First-principles data

Cd3Se2Te [Cmc2_1, no. 36], (110) facet, 8.7 Å thick; HSE06@PBE; electron affinity: 3.93 eV
Ca2NI [R-3m, no. 166], (11-20) facet, 3.8 Å thick; HSE06@PBE; electron affinity: 1.77 eV
lutetium(III) oxide (Lu2O3) [P-3m1, no. 164], (0001) facet, 16.9 Å thick; DFT-r2SCAN; electron affinity: 2.16 eV; vs experiment: Lu2O3 (Ia-3): electron affinity = 2 eV
monoclinic hafnium dioxide, (010) facet, 5.2 Å thick; DFT-r2SCAN; electron affinity: 1.61 eV; vs experiment: HfO2 (phase not stated): electron affinity = 2.7 eV
PbSe, (110) film, about 9 Å thick, with Sn for the outermost Pb; DFT-PBEsol; electron affinity: 4.09 eV
tetragonal scheelite bismuth orthovanadate, (001) facet, 8.7 Å thick; DFT-r2SCAN; electron affinity: 5.25 eV
CuPt-ordered AlGaAs2, (11-20) facet, 10.0 Å thick; DFT-r2SCAN; electron affinity: 4.36 eV
B2NP, (11-20) thin film, thickness ≈ 7 Å, indices referred to the ordered cell; DFT (LDA); electron affinity: 5.12 eV
zinc-blende SiGe, (110) facet, H-capped slab of thickness 9.9 Å; DFT-PBE; electron affinity: 3.42 eV
Ga4AsSb3 [Cm, no. 8], (010) facet, 6.4 Å thick; HSE06+D3(BJ); electron affinity: 4.48 eV
magnesium tin nitride (MgSnN2) [R3m, no. 160], (11-20) facet, 5.1 Å thick; r2SCAN+D3(BJ); electron affinity: 4.77 eV
lanthanum orthotantalate (LaTaO4) [C2/m, no. 12], (110) facet, 7.7 Å thick; revPBE; electron affinity: 1.70 eV
titanium orthosilicate (TiSiO4) [C2/m, no. 12], (100) facet, 13.3 Å thick; DFT-r2SCAN; electron affinity: 4.21 eV
alpha-stannous oxide [P4/nmm, no. 129], 2D sheet, 1L nanosheet; DFT (LDA); electron affinity: 2.49 eV; vs experiment: SnO (P4/nmm): electron affinity = 3.8 eV (printed film about 4 nm thick, UPS)
NaAgCo2O4 [C2/m, no. 12], (010) facet, 7.2 Å thick; DFT-r2SCAN; electron affinity: 3.61 eV
ferrous fluoride (FeF2) [P4_2/mnm, no. 136], (001) facet, 5.6 Å thick; DFT-PBE (remark: not the ground state); electron affinity: 4.37 eV
indium(III) nitride (InN), (11-20) facet, 5.3 Å thick; RPBE; electron affinity: 4.57 eV; vs experiment: InN (P63mc): electron affinity = 5.8 eV (approximate value)
tin(II) sulfide (SnS) [Pnma, no. 62], (010) facet, 8.1 Å thick; rVV10; electron affinity: 4.16 eV; vs experiment: SnS (Pnma): electron affinity = 3.65 eV (single crystal, 300 K, XPS and IPES)
ilmenite-type zinc metatitanate [R-3, no. 148], (0001) facet, 9.2 Å thick; DFT-r2SCAN; electron affinity: 3.03 eV
MgHg2Te3 [I-4m2], (100) surface, 9.2 Å film; r2SCAN+rVV10; electron affinity: 4.16 eV
BiSbTe3 [R3m, no. 160], 2D sheet, number of layers: 2; PBE0@PBE (remark: doubtful); electron affinity: 3.94 eV
ScSbSTe2 [R3m], sheet, 1 layer; PBE+D3(BJ) (remark: doubtful); electron affinity: 3.32 eV
SnGeSe2 [Pmc21], sheet, 2 layers; DFT (LDA) (remark: doubtful); electron affinity: 3.62 eV
CdZnSe2 [Pmc2_1, no. 26], (010) facet, 21.6 Å thick; DFT-r2SCAN; electron affinity: 4.25 eV
SnSiO4 [Pmn21], (100) surface, 5.9 Å film; PBE+D3(BJ); electron affinity: 5.93 eV
wurtzite boron monophosphide, (10-10) facet, 8.3 Å thick; DFT-PBE; electron affinity: 4.44 eV
ScLuO3 [C2/m], (001) surface, 11.7 Å film; DFT-PBEsol; electron affinity: 2.23 eV
MoSeTe [P-3m1, no. 164], 2D sheet, number of layers: 2; HSE06@PBE; electron affinity: 4.01 eV
SrAl2Si2 [P-3m1, no. 164], (11-20) facet, 8.4 Å thick; DFT-r2SCAN; electron affinity: 3.14 eV
InAlN2, (11-20) film, about 8 Å thick (on the ordered crystal's own axes); DFT-PBEsol; electron affinity: 4.33 eV
WSeTe [P-3m1, no. 164], 2D sheet, number of layers: 2; r2SCAN+D3(BJ); electron affinity: 3.26 eV
GeSi2C2Sn [P3m1, no. 156], (11-20) facet, 5.2 Å thick; DFT-PBEsol; electron affinity: 4.48 eV